* ReMg<sub>4</sub>N<sub>4</sub> [No. 215], +3% biaxial strain in the (001) plane: PBEsol electronic density of states near the Fermi level (within about 0.2 eV) 0.542 states/eV per atom, electron spin polarization in an energy window around E<sub>F</sub> 40.98 %, largest on-site spin moment 1.109 μB, ΔE vs. the undeformed cell 16.92 meV atom⁻¹, average in-plane normal stress (+ tensile, − compressive) 7.126 GPa
* MnFe5Co [Cm], +1.5% biaxial strain in the (100) plane: PBEsol net magnetic moment μ 2.2 Bohr magnetons per atom
* GeSiO4 [Cmmm], -1% uniaxial strain along [001]: HSE06@PBE calculated minimum vertical band gap 5.010 eV
* TiSi<sub>4</sub>C<sub>5</sub> [No. 44]: PBEsol effective mass of electrons 0.38 m_0